Calculations on the aqueous cleavage of the Si-O bond of Si(OH)3-OB(OH)3⁻ (a cluster model of borosilicate glass) by HO2⁻ (keeping its O-O bond) (3 further explicit waters, etchant at 1 mol/L, associative path) with PBE0-D3(BJ)/SMD//B3LYP-D4 (remark: this method missed its lab check; continuum solvation is poor at so high a charge) yield an effective activation Gibbs energy at 25 °C (maximum rise above the lowest preceding minimum, reactants included) of 66.4 kJ mol⁻¹ and a log₁₀(k_TST/s⁻¹) per bond (25 °C, [etchant] = 1 M) of 1.2. Calculations on the oxidation of the Si-Si bond in the silicon cluster model SiH2(SiH3)-SiH3 by aqueous H2O2/NH3 (3 additional explicit solvent waters, etchant standard state 1 mol/L, etchant pieces together from the start, non-lowest alternative, multistep oxidation) with DLPNO-CCSD(T)/CBS//B3LYP-D4 plus ωB97M-V/SMD solvation (remark: this method missed its lab check; rough, as a constrained structure stands in for a saddle) yield an effective activation Gibbs energy at 25 °C (maximum rise above the lowest preceding minimum, reactants included) of 82.8 kJ mol⁻¹. With ωB97M-V/SMD//B3LYP-D4, we obtain for the aqueous cleavage of the Si-Si bond of Si(OH)F-Si on an edge of a ten-atom cage cut from silicon and capped with H, as on a (100) face (a cluster model of silicon) by OH⁻ with N(CH3)4⁺ (3 further explicit waters, etchant at 1 mol/L, its parts already together, associative path) (remark: this method missed its lab check) an effective activation Gibbs energy at 25 °C (maximum rise above the lowest preceding minimum, reactants included) of 55.9 kJ mol⁻¹ and a lg(k/s⁻¹) per bond from Eyring theory at 25 °C and c(preassociated etchant) = 1 mol/L of 3.0. With ωB97M-V/C-PCM//B3LYP-D4, we obtain for the cleavage of the Si–O bond by H3PO4 in water for the Si(OSiH3)2(OCH3)-OSiH3 cluster model of SiO2 (3 extra explicit H2O, [etchant] = 1 M, associative pathway) (remark: this method missed its lab check; a lower path may exist) an effective activation Gibbs energy at 25 °C (maximum rise above the lowest preceding minimum, reactants included) of 76.2 kJ mol⁻¹ and a log₁₀(k_TST/s⁻¹) per bond (25 °C, [etchant] = 1 M) of -0.6. With ωB97M-V/SMD//B3LYP-D4, we obtain for aqueous-phase rupture of the Nb–N linkage in NbO(OH)2-NHNbO(OH)2, a molecular model of surface-oxidised niobium nitride, by H2O2 whose O–O bond stays unbroken (extra explicit H2O: 3, etchant: 1 mol/L, path: alternative to lowest found, mechanism: metal binds incoming group first) (remark: this method missed its lab check; the metal has fewer neighbors than in many solids, so may react far more easily than its film; the metal may hold too few waters; ωB97M-V's barriers on metals are below measured ones; forms with a further bridge, which can be much lower, were left out) an effective activation Gibbs energy at 25 °C (maximum rise above the lowest preceding minimum, reactants included) of 43.5 kJ mol⁻¹. Calculations on the aqueous reaction SiF3-N(SiH3)2 + OH⁻ (Si–N scission, SiN_x cluster model) (6 extra explicit H2O, [etchant] = 1 M, associative pathway) with ωB97M-V/SMD//B3LYP-D4 (remark: this method missed its lab check; ωB97M-V's Si-N barriers are far below those from measured etch rates) yield an effective activation Gibbs energy at 25 °C (maximum rise above the lowest preceding minimum, reactants included) of 80.7 kJ mol⁻¹ and a log₁₀(k_TST/s⁻¹) per bond (25 °C, [etchant] = 1 M) of -1.3. With PBE0-D3(BJ)/SMD//B3LYP-D4, we obtain for the aqueous cleavage of the Sc-O bond of Sc(OH)F(H2O)-OSc(OH)2(H2O) (a cluster model of Sc2O3) by OH⁻ (3 further explicit waters, etchant at 1 mol/L, hydrolysis) (remark: this method missed its lab check; the metal has fewer neighbors than in many solids, so may react far more easily than its film; the metal may hold too few waters; ωB97M-V's barriers on metals are below measured ones; forms with a further bridge, which can be much lower, were left out) an effective activation Gibbs energy at 25 °C (maximum rise above the lowest preceding minimum, reactants included) of 35.1 kJ mol⁻¹ and a log₁₀(k_TST/s⁻¹) per bond (25 °C, [etchant] = 1 M) of 6.6. With PBE0-D3(BJ)/SMD//B3LYP-D4, we obtain for the oxidation of the In–As bond in the InAs cluster model In(OH)2(H2O)-AsH2 by H2O2 in aqueous solution (extra explicit H2O: 2, etchant: 1 mol/L, reaction type: multistep oxidation) (remark: this method missed its lab check; the metal has fewer neighbors than in many solids, so may react far more easily than its film; the metal may hold too few waters; ωB97M-V's barriers on metals are below measured ones) an effective activation Gibbs energy at 25 °C (maximum rise above the lowest preceding minimum, reactants included) of 120.4 kJ mol⁻¹ and a log₁₀(k_TST/s⁻¹) per bond (25 °C, [etchant] = 1 M) of -8.3. Calculations on the aqueous cleavage of the In-P bond of In(OH)2(H2O)-PH2 (a cluster model of InP) by OH⁻ (6 further explicit waters, etchant at 1 mol/L, hydrolysis) with ωB97M-V/SMD//B3LYP-D4 (remark: this method missed its lab check; the metal has fewer neighbors than in many solids, so may react far more easily than its film; the metal may hold too few waters; ωB97M-V's barriers on metals are below measured ones) yield an effective activation Gibbs energy at 25 °C (maximum rise above the lowest preceding minimum, reactants included) of 99.3 kJ mol⁻¹ and a log₁₀(k_TST/s⁻¹) per bond (25 °C, [etchant] = 1 M) of -4.6. With ωB97M-V/C-PCM//B3LYP-D4, we obtain for the Sn–O bond-breaking reaction of the SnO2 model cluster Sn(OH)3-OSn(OH)3 with HO2⁻ (O–O bond retained) in water (3 extra explicit H2O, [etchant] = 1 M, incoming ligand coordinates to the metal first) (remark: this method missed its lab check; rough, as its top isn't a saddle; the metal has fewer neighbors than in many solids, so may react far more easily than its film; the metal may hold too few waters; ωB97M-V's barriers on metals are below measured ones; forms with a further bridge, which can be much lower, were left out) an effective activation Gibbs energy at 25 °C (maximum rise above the lowest preceding minimum, reactants included) of 47.3 kJ mol⁻¹ and a log₁₀(k_TST/s⁻¹) per bond (25 °C, [etchant] = 1 M) of 4.5. Calculations on the aqueous oxidation of the Ge-Si bond of GeH(GeH3)(SiH3)-SiH3 (a cluster model of SiGe) by H2O2 (3 further explicit waters, etchant at 1 mol/L, an alternative to the lowest path found, multistep oxidation) with ωB97M-V/C-PCM//B3LYP-D4 (remark: this method missed its lab check; ωB97M-V's barriers for Ge and SiGe are far above those from measured etch rates) yield an effective activation Gibbs energy at 25 °C (maximum rise above the lowest preceding minimum, reactants included) of 148.5 kJ mol⁻¹. With ωB97M-V/C-PCM//B3LYP-D4, we obtain for the reaction of the SiCN model cluster Si(CH3)(NH2)2-NHSiH3 with HF2⁻ and NH4⁺ in water that breaks the Si–N bond (1 M pre-complexed etchant, +3 explicit H2O, associative route, alternative to the lowest route found) (remark: this method missed its lab check; ωB97M-V's Si-N barriers are far below those from measured etch rates) an effective activation Gibbs energy at 25 °C (maximum rise above the lowest preceding minimum, reactants included) of 56.6 kJ mol⁻¹. With r2SCAN-D4/SMD//B3LYP-D4, we obtain for the aqueous reaction of water with the SiGe model cluster SiH2(GeH3)-GeH3 that breaks the Si–Ge bond (no additional explicit waters, 1 M etchant, direct pathway without adduct formation) (remark: this method missed its lab check; ωB97M-V's barriers for Ge and SiGe are far above those from measured etch rates) an effective activation Gibbs energy at 25 °C (maximum rise above the lowest preceding minimum, reactants included) of 160.3 kJ mol⁻¹ and a decadic logarithm of the Eyring–Polanyi rate per bond in s⁻¹ at 25 °C in neat water of -15.3. With r2SCAN-D4/SMD//B3LYP-D4, we obtain for the aqueous-phase Si-O bond breaking of the silylated oxide or low-k film cluster model Si(OH)3-OSi(CH3)3 by HF and H3O⁺ together (3 additional explicit water molecules, 1 M preassociated etchant, associative pathway) (remark: this method missed its lab check) an effective activation Gibbs energy at 25 °C (maximum rise above the lowest preceding minimum, reactants included) of 61.0 kJ mol⁻¹ and a lg(k/s⁻¹) per bond from Eyring theory at 25 °C and c(preassociated etchant) = 1 mol/L of 2.1. Calculations on Zn-O bond cleavage in Zn(OH)(H2O)2-OSn(OH)3 (a cluster model for In, Ga, Zn or Sn oxides such as IGZO or ITO) by HF2⁻ in aqueous solution (extra explicit H2O: 3, etchant: 1 mol/L, path: alternative to lowest found, mechanism: metal binds incoming group first) with ωB97M-V/C-PCM//B3LYP-D4 (remark: this method missed its lab check; the metal has fewer neighbors than in many solids, so may react far more easily than its film; the metal may hold too few waters; ωB97M-V's barriers on metals are below measured ones; forms with a further bridge, which can be much lower, were left out) yield an effective activation Gibbs energy at 25 °C (maximum rise above the lowest preceding minimum, reactants included) of 40.8 kJ mol⁻¹. Calculations on the aqueous reaction of water with the SiO2 model cluster SiF3-OSi(OH)3 that breaks the Si–O bond (1 further explicit water, in pure water, associative path) with ωB97M-V/C-PCM//B3LYP-D4 (remark: this method missed its lab check; the vibrations don't confirm a saddle) yield an effective activation Gibbs energy at 25 °C (maximum rise above the lowest preceding minimum, reactants included) of 58.7 kJ mol⁻¹ and a decadic logarithm of the Eyring–Polanyi rate per bond in s⁻¹ at 25 °C in neat water of 2.5. Calculations on water-induced Si–H scission in the Si model cluster Si(SiH3)3-H under aqueous conditions (microsolvated with 1 extra H2O, in neat H2O, adduct-free direct route) with PBE0-D3(BJ)/SMD//B3LYP-D4 (remark: this method missed its lab check) yield an effective activation Gibbs energy at 25 °C (maximum rise above the lowest preceding minimum, reactants included) of 163.4 kJ mol⁻¹ and a decadic logarithm of the Eyring–Polanyi rate per bond in s⁻¹ at 25 °C in neat water of -15.8. With r2SCAN-D4/SMD//B3LYP-D4, we obtain for acidic Si–O hydrolysis (cluster: Si(CH3)F2-OSiH3, model for: low-k SiCOH, etchant: aq. H3O⁺) (etchant conc. 1 M, 3 added explicit waters, 2nd alternate to the lowest path located, associative type) (remark: this method missed its lab check; probably too high, as the hydronium must stay beside the bond) an effective activation Gibbs energy at 25 °C (maximum rise above the lowest preceding minimum, reactants included) of 90.0 kJ mol⁻¹. Calculations on the aqueous cleavage of the Si-Si bond of SiF3-SiH2SiH3 (a cluster model of silicon) by OH⁻ (3 further explicit waters, etchant at 1 mol/L, associative path) with PBE0-D3(BJ)/SMD//B3LYP-D4 (remark: this method missed its lab check) yield an effective activation Gibbs energy at 25 °C (maximum rise above the lowest preceding minimum, reactants included) of 62.4 kJ mol⁻¹ and a log₁₀(k_TST/s⁻¹) per bond (25 °C, [etchant] = 1 M) of 1.9. Calculations on the aqueous oxidation of the Si-H bond of SiH2(CH3)-H (a cluster model of hydrogen-rich SiC or SiCO) by H2O2 (3 further explicit waters, etchant at 1 mol/L, an alternative to the lowest path found, multistep oxidation) with ωB97M-V/SMD//B3LYP-D4 (remark: this method missed its lab check) yield an effective activation Gibbs energy at 25 °C (maximum rise above the lowest preceding minimum, reactants included) of 145.8 kJ mol⁻¹. Calculations on low-k OSG hydrolysis in water with H3PO4 assisting (cluster Si(CH3)2F-OSiH3, Si-O bond broken) (3 extra explicit H2O, [etchant] = 1 M, associative pathway) with PBE0-D3(BJ)/SMD//B3LYP-D4 (remark: this method missed its lab check) yield an effective activation Gibbs energy at 25 °C (maximum rise above the lowest preceding minimum, reactants included) of 86.0 kJ mol⁻¹ and a log₁₀(k_TST/s⁻¹) per bond (25 °C, [etchant] = 1 M) of -2.3. With PBE0-D3(BJ)/SMD//B3LYP-D4, we obtain for the aqueous cleavage of the Sn-O bond of Sn(CH3)(OH)2-OSn(OH)2CH3 (a cluster model of a tin-oxo resist) by two HF (3 further explicit waters, etchant at 1 mol/L, its parts already together, an alternative to the lowest path found, a path on which the metal first binds the new group) (remark: this method missed its lab check; the metal has fewer neighbors than in many solids, so may react far more easily than its film; the metal may hold too few waters; ωB97M-V's barriers on metals are below measured ones; forms with a further bridge, which can be much lower, were left out) an effective activation Gibbs energy at 25 °C (maximum rise above the lowest preceding minimum, reactants included) of 29.6 kJ mol⁻¹. Calculations on the aqueous cleavage of the Si-H bond of Si(OH)-H on an edge of a ten-atom cage cut from silicon and capped with H, as on a (100) face (a cluster model of silicon) by water (helped by NH3) (3 extra explicit H2O, [etchant] = 1 M, associative pathway) with ωB97M-V/SMD//B3LYP-D4 (remark: this method missed its lab check; rough, as its top isn't a saddle) yield an effective activation Gibbs energy at 25 °C (maximum rise above the lowest preceding minimum, reactants included) of 74.1 kJ mol⁻¹, a log₁₀(k_TST/s⁻¹) per bond (25 °C, [etchant] = 1 M) of -0.2 and a base-10 logarithm of the second-order rate constant per bond in L/(mol·s) from the Eyring equation at 25 °C and infinite dilution of -0.2. Calculations on HF2⁻-mediated Mo–O bond scission in the MoO3 model cluster MoO2(OH)-OMoO2OH in water (2 extra explicit H2O, [etchant] = 1 M, incoming ligand coordinates to the metal first) with LC-ωPBE-D3(BJ)/SMD//B3LYP-D4 (remark: this method missed its lab check; the metal has fewer neighbors than in many solids, so may react far more easily than its film; the metal may hold too few waters; ωB97M-V's barriers on metals are below measured ones; forms with a further bridge, which can be much lower, were left out) yield an effective activation Gibbs energy at 25 °C (maximum rise above the lowest preceding minimum, reactants included) of 22.9 kJ mol⁻¹ and a log₁₀(k_TST/s⁻¹) per bond (25 °C, [etchant] = 1 M) of 8.8. Calculations on the aqueous cleavage of the Si-N bond of SiF3-N(CH3)2 (a cluster model of SiCN) by acid hydrolysis with H3O⁺ (3 further explicit waters, etchant at 1 mol/L, associative path) with r2SCAN-D4/SMD//B3LYP-D4 (remark: this method missed its lab check; ωB97M-V's Si-N barriers are far below those from measured etch rates) yield a maximum Gibbs energy rise from the reactants or any on- or off-path minimum to a later transition state at 25 °C of 56.8 kJ mol⁻¹ and a log₁₀(k_TST/s⁻¹) per bond (25 °C, [etchant] = 1 M) of 2.8. With ωB97M-V/C-PCM//B3LYP-D4, we obtain for the Si-Si bond-breaking attack of OH⁻(aq) on the Si(OH)3-SiH(SiH3)2 cluster model of silicon (3 extra explicit H2O, [etchant] = 1 M, associative pathway) (remark: this method missed its lab check) an effective activation Gibbs energy at 25 °C (maximum rise above the lowest preceding minimum, reactants included) of 49.4 kJ mol⁻¹ and a log₁₀(k_TST/s⁻¹) per bond (25 °C, [etchant] = 1 M) of 4.1. With DLPNO-CCSD(T)/CBS//B3LYP-D4 plus ωB97M-V/SMD solvation, we obtain for the aqueous cleavage of the Si-B bond of SiH2(OH)-BH3⁻ (a cluster model of boron-doped silicon) by water (helped by NH3) (reactants plus 3 explicit H2O, etchant conc. 1 M, direct non-adduct route) (remark: this method missed its lab check) an effective activation Gibbs energy at 25 °C (maximum rise above the lowest preceding minimum, reactants included) of 152.3 kJ mol⁻¹ and a log₁₀(k_TST/s⁻¹) per bond (25 °C, [etchant] = 1 M) of -13.9. Calculations on the aqueous cleavage of the Al-O bond of AlF2(H2O)-OAl(OH)2(H2O) (a cluster model of Al2O3) by HCl (3 further explicit waters, etchant at 1 mol/L, its parts already together, a path on which the metal first binds the new group) with r2SCAN-D4/SMD//B3LYP-D4 (remark: this method missed its lab check; the metal has fewer neighbors than in many solids, so may react far more easily than its film; the metal may hold too few waters; ωB97M-V's barriers on metals are below measured ones; forms with a further bridge, which can be much lower, were left out) yield an effective activation Gibbs energy at 25 °C (maximum rise above the lowest preceding minimum, reactants included) of 59.1 kJ mol⁻¹ and a lg(k/s⁻¹) per bond from Eyring theory at 25 °C and c(preassociated etchant) = 1 mol/L of 2.4. With ωB97M-V/C-PCM//B3LYP-D4, we obtain for Si-C cleavage by HF(aq) in Si(OH)3-CH2SiH3 (cluster model for SiC or SiCO) (1 M etchant, +6 explicit H2O, dissociative route) (remark: this method missed its lab check) an effective activation Gibbs energy at 25 °C (maximum rise above the lowest preceding minimum, reactants included) of 166.4 kJ mol⁻¹ and a log₁₀(k_TST/s⁻¹) per bond (25 °C, [etchant] = 1 M) of -16.4. Calculations on the aqueous cleavage of the Ti-O bond of Ti(OH)F2-OTi(OH)3 (a cluster model of TiO2) by HF2⁻ (3 further explicit waters, etchant at 1 mol/L, a path on which the metal first binds the new group) with r2SCAN-D4/SMD//B3LYP-D4 (remark: this method missed its lab check; the metal has fewer neighbors than in many solids, so may react far more easily than its film; the metal may hold too few waters; ωB97M-V's barriers on metals are below measured ones; forms with a further bridge, which can be much lower, were left out) yield an effective activation Gibbs energy at 25 °C (maximum rise above the lowest preceding minimum, reactants included) of 57.6 kJ mol⁻¹ and a log₁₀(k_TST/s⁻¹) per bond (25 °C, [etchant] = 1 M) of 2.7. With ωB97M-V/SMD//B3LYP-D4, we obtain for the cleavage of the Si–O bond by HF in water for the Si(OH)3-OSi(OH)3 cluster model of SiO2 (1 more explicit water molecule(s), etchant 1 M, non-lowest associative channel) (remark: this method missed its lab check) an effective activation Gibbs energy at 25 °C (maximum rise above the lowest preceding minimum, reactants included) of 73.0 kJ mol⁻¹. Calculations on Si–Si bond breaking in SiH3–SiH3 by the F⁻ ion in aqueous medium, a molecular cluster model of silicon (+1 explicit H2O, [etchant] = 1 M, associative route) with LC-ωPBE-D3(BJ)/SMD//B3LYP-D4 (remark: this method missed its lab check; rough, as its top isn't a saddle; with so few waters the barrier may be far off) yield an effective activation Gibbs energy at 25 °C (maximum rise above the lowest preceding minimum, reactants included) of 72.3 kJ mol⁻¹ and a log₁₀(k_TST/s⁻¹) per bond (25 °C, [etchant] = 1 M) of 0.1.